Simulation summary

bare Ir(111) surface, reaction Ru(tmm)(CO)3 → C7H5O3Ru* + H* (by C-H scission; Ru(tmm)(CO)3 = tricarbonyl(trimethylenemethane)ruthenium) at a full inhibitor layer of (dimethylamino)trimethylsilane (bound by SiMe3(NMe2) → SiC5H14N* + ½ H2; 1.9 per nm²), less one molecule per cell,, supercell area 1.59 nm², p$_{gas}$ = 10 Pa by transition-state theory on rev-vdW-DF2//r2SCAN+rVV10 (remark: not checked against measurements; other bonds change too; with estimated vibrations) => log10(k_−1/s⁻¹) for the reverse step at 250 °C 10.2, log10 of the reactive uptake coefficient at 250 °C 0.0
bare Ru(0001), reaction Si(OH)(OtBu)3 → C12H27O4Si* + H* (by O-H scission; Si(OH)(OtBu)3 = tris(tert-butoxy)(hydroxy)silane) at a full inhibitor layer of aniline (bound by aniline → C6H6N* + ½ H2; 1.9 per nm²), less one molecule per cell,, 1.57 nm² cell, gas at 10 Pa by transition-state theory on optB88-vdW//r2SCAN+rVV10 (remark: not checked against measurements; an unconfirmed saddle; other bonds change too; with estimated vibrations) => log10(k_−1/s⁻¹) for the reverse step at 250 °C 12.0
wurtzite CoO(0001) with 5.7 bridging OH per nm² (a model of cobalt's native oxide), reaction Hf(NO3)4 → Hf(NO3)3* + NO3*, 1.40 nm² cell, gas at 10 Pa by transition-state theory on r2SCAN+rVV10 (remark: this method missed its lab check on sticking probabilities; a lower path may exist) => log10(k_−1/s⁻¹) for the reverse step at 250 °C 0.3
bare Mo(110) surface, reaction CH3O3S* → CH3O2S* + O* at a full inhibitor layer of methanesulfonic acid (bound by MeSO3H → CH3SO3* + ½ H2; 5.9 per nm²), 1.54 nm² periodic slab model by transition-state theory on optB88-vdW//r2SCAN+rVV10 (remark: r2SCAN+rVV10 missed its lab check on layers' densities and losses; the products may lie far above their lowest places; with estimated vibrations) => log10(k_−1/s⁻¹) for the reverse step at 250 °C 4.1
W(110) surface covered by half a monolayer of oxygen on triply coordinated sites in a (2×1) pattern, reaction Mo(CO)6 → Mo(CO)5* + CO*, supercell area 1.13 nm², p$_{gas}$ = 10 Pa by transition-state theory on optB88-vdW//r2SCAN+rVV10 (remark: r2SCAN+rVV10 missed its lab check on sticking probabilities) => log10(k_−1/s⁻¹) for the reverse step at 250 °C 6.7
clean TiN(100), reaction [C4H9S]* + InMe3 → Me* + [C4H9S]InMe2 (InMe3 = trimethylindium) at a full inhibitor layer of butanethiol (bound by BuSH → C4H9S* + ½ H2; 5.6 per nm²), supercell area 1.78 nm², p$_{gas}$ = 10 Pa by transition-state theory on rev-vdW-DF2//r2SCAN+rVV10 (remark: not checked against measurements; from a constrained structure, not a true saddle; in the adsorbed product the ligand only bridges to the surface; other bonds change too; the constraint may raise the top; the reference layer relaxed to a lower form; with estimated vibrations) => log10(k_−1/s⁻¹) for the reverse step at 250 °C 8.3
Si(100)-(2×1), with one H on each dimer atom, carrying the product of MoOCl4 → MoOCl3* + Cl* (opening one of the surface's Si-Si bonds), reaction MoCl3(μ-O)* + H2 → MoHCl2(μ-O)* + HCl, supercell area 1.18 nm², p$_{gas}$ = 10 Pa by transition-state theory on r2SCAN+rVV10 (remark: not checked against measurements; a lower path may exist; other bonds change too; the precursor's own reaction is doubtful) => log10(k_−1/s⁻¹) for the reverse step at 250 °C 9.3
amorphous HfO2 with 6.7 OH per nm², reaction O-H* + HfCp(NMe2)3 → O-Hf(C5H5)(NMe2)2* + HNMe2 (HfCp(NMe2)3 = (cyclopentadienyl)tris(dimethylamido)hafnium) at a full inhibitor layer of 1,3-dimethylimidazol-2-ylidene (bound by IMe + H* → C5H9N2*; 0.8 per nm²), 1.19 nm² cell, gas at 10 Pa by transition-state theory on optB88-vdW//r2SCAN+rVV10 (remark: not checked against measurements; from a constrained structure, not a true saddle; one patch of a glass that a learned potential made; the rate leaves out the wait in a deeper state, so may be far too fast; the top may be a constrained point on the way into the layer; with estimated vibrations) => log10(k_−1/s⁻¹) for the reverse step at 250 °C 1.0, log10 of the reactive uptake coefficient at 250 °C -0.9
bare Cu(111), reaction Ru(tmm)(CO)3 → Ru(tmm)(CO)2* + CO* (Ru(tmm)(CO)3 = tricarbonyl(trimethylenemethane)ruthenium) at a full inhibitor layer of pivalic acid (bound by tBuCOOH → C5H9O2* + ½ H2; 3.4 per nm²), less one molecule per cell,, 1.48 nm² cell, gas at 10 Pa by transition-state theory on optB88-vdW//r2SCAN+rVV10 (remark: not checked against measurements; an unconfirmed saddle; the inhibitors move aside, over an unknown barrier; with estimated vibrations) => log10(k_−1/s⁻¹) for the reverse step at 250 °C 5.1, log10 of the forward rate per site in s⁻¹ at 250 °C, ignoring the reverse reaction -0.9
amorphous Al$_{2}$O$_{3}$ with 7.2×10¹⁴ OH/cm², reaction butanal → butanal* (bound by its C and its O, with one of the surface's OH pulled off it and onto the C in the product's settled form), supercell area 1.11 nm², p$_{gas}$ = 10 Pa by transition-state theory on rev-vdW-DF2//r2SCAN+rVV10 (remark: this method missed its lab check on sticking probabilities; one patch of a glass that a learned potential made; the slab has a lower form) => log10(k_−1/s⁻¹) for the reverse step at 250 °C 1.8
bare Pt(111) surface, reaction C2H3O2* + H2 → AcOH + H* at a full inhibitor layer of acetic acid (bound by AcOH → C2H3O2* + ½ H2; 7.2 per nm²), supercell area 1.67 nm², p$_{gas}$ = 10 Pa by transition-state theory on optB88-vdW//r2SCAN+rVV10 (remark: r2SCAN+rVV10 missed its lab check on layers' densities and losses) => log10(k_−1/s⁻¹) for the reverse step at 250 °C 4.7, E$_{a}$ for desorption of the gaseous product (Arrhenius, 250 °C) 0.55 eV, log10 of the desorption rate constant of the gaseous product in s⁻¹ at 250 °C 11.5, log10 of the reactive uptake coefficient at 250 °C -5.4
hydroxylated rutile-type SnO$_{2}$(110) with 4.7 μ1-OH and 4.7 μ2-OH per nm², reaction O-H* + MoF6 → O-MoF5* + HF, supercell area 1.29 nm², p$_{gas}$ = 10 Pa by transition-state theory on HSE06-D3(BJ)//r2SCAN+rVV10 (remark: r2SCAN+rVV10 missed its lab check on sticking probabilities; a lower path may exist; a proton moves first, over the path's highest saddle; other bonds change too; sensitive to the slab's thickness) => log10(k_−1/s⁻¹) for the reverse step at 250 °C 10.1, log10 of the reactive uptake coefficient at 250 °C -1.1
hydroxylated m-ZrO$_{2}$($\bar{1}$11) slab carrying 4.5 bridging OH per nm², reaction [C2H3O2]* + HfCl4 → Cl* + [C2H3O2]HfCl3* at a full inhibitor layer of acetic acid (bound by AcOH + OH* → C2H3O2* + H2O; 4.5 per nm²), less one molecule per cell,, supercell area 1.33 nm², p$_{gas}$ = 10 Pa by transition-state theory on HSE06-D3(BJ)//r2SCAN+rVV10 (remark: not checked against measurements; a higher saddle may lie on the way; an unconfirmed saddle; in the adsorbed product the ligand only bridges to the surface; with estimated vibrations) => log10(k_−1/s⁻¹) for the reverse step at 250 °C 7.2
pristine cubic TaN(100), distorted, reaction [C2H5O]* + HfCl4 → Cl* + [C2H5O]HfCl3 at a full inhibitor layer of ethanol (bound by EtOH → C2H5O* + ½ H2; 7.8 per nm²), less one molecule per cell,, supercell area 1.54 nm², p$_{gas}$ = 10 Pa by transition-state theory on rev-vdW-DF2//r2SCAN+rVV10 (remark: not checked against measurements; a higher saddle may lie on the way; an unconfirmed saddle; in the adsorbed product the ligand only bridges to the surface; its electronic state is in doubt; the ideal slab's distortion is peculiar to this cell; with estimated vibrations) => log10(k_−1/s⁻¹) for the reverse step at 250 °C 7.1
GaN(0001), with OH on three in four of the top Ga atoms and H2O on the rest, reaction O-H* + HfCl4 → O-HfCl3* + HCl, 1.05 nm² cell, gas at 10 Pa by transition-state theory on HSE06-D3(BJ)//r2SCAN+rVV10 (remark: r2SCAN+rVV10 missed its lab check on sticking probabilities; a lower path may exist; other bonds change too; the polar slab has an unscreened field; the slab has a lower form) => log10(k_−1/s⁻¹) for the reverse step at 250 °C 7.8, log10 of the reactive uptake coefficient at 250 °C 0.0
bare Co(0001), reaction Ru(acac)3 → Ru(acac)2* + acac* (Ru(acac)3 = tris(acetylacetonato)ruthenium), 1.47 nm² cell, gas at 10 Pa by transition-state theory on rev-vdW-DF2//r2SCAN+rVV10 (remark: this method missed its lab check on sticking probabilities; from a constrained structure, not a true saddle; with estimated vibrations) => log10(k_−1/s⁻¹) for the reverse step at 250 °C 3.6
amorphous RuO$_{2}$ film on Ru(0001) bearing 3.8 OH/nm² (model of the native oxide on Ru), reaction C2H3O2* + H2O → AcOH + OH* at a full inhibitor layer of acetic acid (bound by AcOH + OH* → C2H3O2* + H2O; 3.8 per nm²), supercell area 1.57 nm², p$_{gas}$ = 10 Pa by transition-state theory on rev-vdW-DF2//r2SCAN+rVV10 (remark: r2SCAN+rVV10 missed its lab check on layers' densities and losses; a structure isn't fully relaxed; its electronic state is in doubt; one patch of a glass that a learned potential made; other bonds change too; with estimated vibrations) => log10(k_−1/s⁻¹) for the reverse step at 250 °C 12.3, E$_{a}$ for desorption of the gaseous product (Arrhenius, 250 °C) 0.79 eV, log10 of the desorption rate constant of the gaseous product in s⁻¹ at 250 °C 10.4
bare NiSi(010) surface, indexed in Pnma with b as the shortest axis, reaction RuCp2 → C10H9Ru* + H* (by C-H scission; RuCp2 = bis(cyclopentadienyl)ruthenium), supercell area 1.13 nm², p$_{gas}$ = 10 Pa by transition-state theory on rev-vdW-DF2//r2SCAN+rVV10 (remark: this method missed its lab check on sticking probabilities; a higher saddle may lie on the way; crowded by its periodic images; the slab has a lower form; with estimated vibrations) => log10(k_−1/s⁻¹) for the reverse step at 250 °C 4.9, log10 of the reactive uptake coefficient at 250 °C -0.1
amorphous Ta$_{2}$O$_{5}$ with 4.7×10¹⁴ OH/cm², reaction [C2H5O]* + MoCl5 → Cl* + [C2H5O]MoCl4 at a full inhibitor layer of ethanol (bound by EtOH + OH* → C2H5O* + H2O; 4.7 per nm²), less one molecule per cell,, supercell area 1.27 nm², p$_{gas}$ = 10 Pa by transition-state theory on rev-vdW-DF2//r2SCAN+rVV10 (remark: not checked against measurements; from a constrained structure, not a true saddle; in the adsorbed product the ligand only bridges to the surface; one patch of a glass that a learned potential made; the slab has a lower form; the top may be a constrained point on the way into the layer; with estimated vibrations) => log10(k_−1/s⁻¹) for the reverse step at 400 °C 5.0
amorphous MoO$_{3}$ with 4.1 × 10¹⁴ OH/cm² (model of Mo native oxide), reaction O-H* + Ru(tmm)(CO)3 → O-Ru(CO)3(tmm·H)* (Ru(tmm)(CO)3 = tricarbonyl(trimethylenemethane)ruthenium) at a full inhibitor layer of pyridine (bound by pyridine → C5H4N* + H*; 2.0 per nm²), supercell area 1.46 nm², p$_{gas}$ = 10 Pa by transition-state theory on rev-vdW-DF2//r2SCAN+rVV10 (remark: not checked against measurements; a structure isn't fully relaxed; from a constrained structure, not a true saddle; its electronic state is in doubt; one patch of a glass that a learned potential made; with estimated vibrations) => log10(k_−1/s⁻¹) for the reverse step at 250 °C 5.5